Calculated properties

formula & system & theory & remark & result \\
\hline
EtCOOH adsorbed on bare θ-TaN(0001), ending in Ta & non-dissociative adsorption, θ = 1.12 nm⁻² & r2SCAN+rVV10 & the surface is metastable, as it has a lower form; at best metastable, as a reacted form is lower in r2SCAN+rVV10 & shortest bond from adsorbate O to surface Ta 2.11 Å; shortest bond from adsorbate C to surface Ta 2.19 Å; largest change in C-O bond length on adsorption 0.330 Å \\
iPrOH adsorbed on bare Ta(110) & coverage 0.81 per nm², intact & r2SCAN+rVV10 & at best metastable, as a reacted form is lower in r2SCAN+rVV10 & shortest bond from adsorbate O to surface Ta 2.36 Å; largest change in C-O bond length on adsorption 0.073 Å; largest change in O-H bond length on adsorption 0.017 Å; largest change in C-C bond length on adsorption -0.014 Å \\